Simulation summary

formula  symmetry  case  functional  remark  result
gas-phase reaction of Ir(CH2CHCH2)(CO)3 with CH3OH giving the oxidative-addition product IrH(CH2CHCH2)(CH3O)(CO)3  -  -  transition-state theory with Eckart tunneling on r²SCAN-D4//ωB97X-D3(BJ)  the same calculation in ωB97M-V missed its lab check on rates; may be far slower at low pressure  log10 of the bimolecular rate constant in cm³/(molecule·s) at 100 °C (high-pressure limit) -37.7; log10 of the bimolecular rate constant in cm³/(molecule·s) at 200 °C (high-pressure limit) -32.8; log10 of the bimolecular rate constant in cm³/(molecule·s) at 300 °C (high-pressure limit) -29.6; log10 of the bimolecular rate constant in cm³/(molecule·s) at 400 °C (high-pressure limit) -27.2
Ni(iPr-amd)2 adsorbed on Al/Ni-terminated NiAl(110) precovered with 2.4 CH3 per nm²  -  1.64 nm² cell, iPr-amd: N,N'-diisopropylacetamidinate  rev-vdW-DF2  -  d(Ni_ads–Al_surf), shortest 2.29 Å; d_min(Ni_ads-Ni_surf) 2.51 Å
bare monoclinic ZrO2(-111)  -  ordered monolayer of the carboxylic acid C13H23F3O2 (R-COOH → RCOO* + H*, R = 12,12,12-trifluorododecyl, H* on a surface anion)  BEEF-vdW on rev-vdW-DF2 geometries  not checked against measurements; a small difference, which magnifies errors  reaction energy ΔEr per molecule inserted into the monolayer (from 2.25 to 4.51 molecules/nm², negative if downhill) -1.0 eV
reaction Ta(Cp)* + H* → Ta* + CpH* on N-terminated ε-TaN(10-11)  -  -  optB88-vdW//rev-vdW-DF2  this method puts whole depositions too far uphill  reaction energy for separately adsorbed reactants and products 1.96 eV
the reaction NbCl5* → NbCl4* + Cl* on Si-terminated NbSi2(10-12) precovered with 7.8 Cl per nm²  -  1.53 nm² cell  r²SCAN+rVV10//rev-vdW-DF2  the same calculation in rev-vdW-DF2 missed its lab check on clean surfaces' barriers; the surface itself rearranges; the layer has a lower arrangement that the search missed; the saddle has no imaginary mode on a rigid slab; the layer rearranges into a higher form than its reference, and a lower one may exist  forward activation barrier from the adsorbed reactant 2.51 eV
hydroxylated monoclinic HfO2(001), with 7.6 bridging OH per nm², then modified (OH replaced by Cl: 1.9 per nm²)  -  recoil ejection of HfCl from the surface, kick along the outward normal to the group HfCl as a whole, which has 5 Hf-O bonds to the surface and whose Hf lies 2.25 Å below the highest atom, 1.06 nm² cell at 0 K  PBEsol on r²SCAN geometries  not checked against measurements  frozen-geometry removal energy E_rem of neutral HfCl 20.48 eV
shorted MIM structure with rhodium-terminated RhAl(001) plates and a (001)-oriented P4mm PbZr0.5Ti0.5O3 insulator  -  16 cation planes thick, ending in (Zr,Ti)O2 below and PbO above, ordered alloy, CsCl-type RhAl strained to fit the film, abrupt single-domain model, polarized toward the top interface, planes counted from the interface that the polarization points away from  r²SCAN+rVV10  not checked against measurements; the electrode is strained by up to 5.2%  layer-resolved out-of-plane cation–anion polar shift (cation layer 1) 0.34 Å; layer-resolved out-of-plane cation–anion polar shift (cation layer 2) 0.43 Å; layer-resolved out-of-plane cation–anion polar shift (cation layer 3) 0.35 Å; layer-resolved out-of-plane cation–anion polar shift (cation layer 4) 0.46 Å; layer-resolved out-of-plane cation–anion polar shift (cation layer 5) 0.35 Å; layer-resolved out-of-plane cation–anion polar shift (cation layer 6) 0.46 Å
bare ZnO(10-10) in the wurtzite structure  -  ordered monolayer of the amine C18H39N (R-NH2 → RNH2*, R = octadecyl), molecular coverage 2.98 nm⁻², 1 per periodic cell  r²SCAN+rVV10 on rev-vdW-DF2 geometries  not checked against measurements  energy of reaction per attached molecule starting from the unfunctionalised substrate and the gas (negative if downhill) -3.05 eV
reactant complex of the gas-phase reaction Al(CH3CH(CH3)O)(CH3)2 + SiF(OSiH3)3 → Al(CH3CH(CH3)O)(CH3)F + Si(CH3)(OSiH3)3  -  singlet; second reactant: a molecular model of a fluoride; surface modeled: silica  r²SCAN-D4//ωB97X-D3(BJ)  not checked against measurements  ΔH_298 with respect to the isolated reactants -96.1 kJ/mol
Ir(acac)(CO)2 adsorbed on Ir(211) precovered with 1.6 acac per nm²  -  1.82 nm² cell, acac: acetylacetonate  rev-vdW-DF2  the layer rearranges into a higher form than its reference, and a lower one may exist; the layer has a lower arrangement that the search missed; the search may have missed a lower arrangement of the layer  total net Bader charge summed over the adsorbate atoms -0.39 e; Δφ on adsorption 0.10 eV; top harmonic vibrational frequency of the adsorbed species 3071 cm^-1
elementary step Ti(CH3)2* + H* → Ti(CH3)* + CH4* on Si/Ti-terminated Ti5Si3(0001)  -  -  rev-vdW-DF2  this method missed its lab check; the program warned about an electronic state; only an estimate, as no saddle converged  ETS − EIS, with the reactants adsorbed separately as the initial state 1.90 eV
bare hexagonal La2O3(0001)  -  F atom (in C4F3; bonded to C; F-C 1.33 Å) of reacted hexafluorobutadiene (split into 3 × F (on La) and C4F3 (on La and O)), coverage 0.83 per nm²  HSE06 ΔSCF on r²SCAN+rVV10 geometries  not checked against measurements; other products may be lower; a little less sure, as it converged slowly  F 1s binding energy shift with respect to the F–C (1.31 Å) F of the free C4F6 molecule -2.01 eV
N_O defect near the interface of SiO2 with the polar faces of GaN  -  N-face (000-1) GaN/a-SiO2 interface 2, site 6.0 Å into the SiO2, bonded to 2 Si  TASK  one site in one model; a metastable level in HSE06; the same calculation in HSE06 missed its lab check  +1/0 CTL relative to the GaN VBM 0.16 eV
Sc–N bond cleavage in ScF2(H2O)-NHSc(OH)2(H2O) (a cluster model of ScN) by OH⁻ in aqueous solution  -  1 M etchant, +3 explicit H2O, hydrolytic cleavage  ωB97M-V/SMD//B3LYP-D4  this method missed its lab check; includes the metal's uptake of water; the metal may hold too few waters; forms with a further bridge, which can be much lower, were left out  complexation free energy at 25 °C (reactant complex minus separated reactants) -106.9 kJ/mol; ΔG(TS) relative to separated reactants (Sc–N bond breaking, H transfer, 25 °C) -61.8 kJ/mol; ΔG of the product complex vs. separated reactants (25 °C) -164.3 kJ/mol
Co substituting for Si at the (101) twin boundary in C54 TiSi2  -  2.49 solute atoms per nm², with a the shortest axis and c the longest  r²SCAN + Landauer transport  this method missed its lab check on pure metals' clean boundaries; the functionals differ widely on the added resistance; what a magnetic solute adds depends strongly on the functional; the functionals differ on the solute's moment; may not be converged  added area-specific resistance vs. the undoped boundary 0.321 fΩ m²; RA product 1.30 fΩ m²; average electron reflection coefficient 45.6 %; Landauer conductance divided by cross-sectional area 0.3500 ×10¹⁵ S/m²
one additional F atom incorporated in an amorphous Ru72B28 matrix  -  in one cell, at the highest saddle of the easiest endless path, with nearby atoms B 1.89, Ru 2.11, Ru 2.22, Ru 2.27, Ru 2.28 Å away, without zero-point energy  RPBE on rescaled r²SCAN geometries  not checked against measurements; a most stable site has a host atom moved to another place, and a lower one may have been missed; for H in metallic glasses such barriers are mostly above the measured ones; a learned potential made the glass  diffusion activation energy 2.39 eV
reaction CH3C(C)C(C)CH3* → 2 CH3CC* on Ru/Si-terminated CsCl-type RuSi(110) precovered with 14.4 Si per nm²  -  surface cell area 0.97 nm²  optB88-vdW//rev-vdW-DF2  the same calculation in rev-vdW-DF2 missed its lab check on clean surfaces' barriers; the surface itself rearranges; the barrier may be too low, as DFT didn't follow the whole path  activation energy of the reverse reaction from the separately adsorbed products 2.06 eV; ETS(covered) − ETS(clean), both relative to the gas phase 1.02 eV
the aqueous cleavage of the Si-O bond of Si(CH3)2(OH)-OSi(OH)3 (a cluster model of a low-k organosilicate) by HF2⁻  -  3 further explicit waters, etchant at 1 mol/L, associative path  ωB97M-V/SMD//B3LYP-D4  this method missed its lab check; no saddle was found, so a constrained structure stands in for it  relative Gibbs energy of TS2 (Si-O cleavage and H transfer, 25 °C, separated reactants = 0) 74.5 kJ/mol
orthorhombic TiSi  Pnma  diffusion of interstitial ruthenium, a > c > b  PBEsol on r²SCAN geometries  not checked against measurements  Em along [010] 1.17 eV; 3D migration barrier 1.56 eV; formation energy of the highest transition state for Ru migration, referenced to bulk Ru 4.66 eV
H at the coincidence-site interface joining W(001) to TiN(001)  -  substitutional solute on the W sublattice at 1.5 Å from the interfacial plane, 0.80 nm² per solute, 8:9 supercell matching, rotation 45°, in-plane strain in TiN of -0.2% and -0.2%  DFT-r2SCAN  not checked against measurements; an idealized interface, with no sites tried inside the TiN; the solute relaxes over 1 Å off that site  impurity segregation energy, bulk W interstitial site as zero (negative = exothermic segregation) -1.13 eV
the gas-phase dissociative ionization e⁻ + CoH(iPr-amd) → CoH⁺ + iPr-amd + 2 e⁻  -  iPr-amd: N,N'-diisopropylacetamidinato  ωB97M-V//ωB97X-D3(BJ)  not checked against measurements  0 K thermochemical limit for the reaction 11.60 eV
non-crystalline In–Ga–Zn oxide with [In]:[Ga]:[Zn] = 3:1:2  -  O atom (bonded to 1 In, 1 Ga and 1 Zn; 3.61 Å from the defect) at an O vacancy (charge 0; the missing O was bonded to 3 In; nearest metals In at 1.9 Å, In at 1.9 Å, In at 2.3 Å, Zn at 3.5 Å and Zn at 3.5 Å)  HSE06 on r²SCAN geometries  such values missed their lab check; a learned potential made the glass  C_Q(¹⁷O) 5.44 MHz
MeOH adsorbed on β-Si3N4(10-10) with 4.5 NH2 and 4.5 NH per nm²  -  adsorbed without dissociation, 0.76/nm²  RPBE-D3//r²SCAN+rVV10  not checked against measurements  adsorbate binding energy Eb (more negative = stronger binding) -0.64 eV
Sn substituting for Ru at the Σ3 (111)[1-10] symmetric tilt grain boundary in CsCl-type RuAl  -  most stable site, one solute atom per 0.62 nm²  DFT-r2SCAN  -  solute-to-nearest-Ru distance for the Sn solute 2.49 Å; solute-to-nearest-Al distance for the Sn solute 2.67 Å; net atomic charge of the Sn solute (Bader) -0.46 e; volume of the Voronoi polyhedron around the Sn solute 15.3 Å3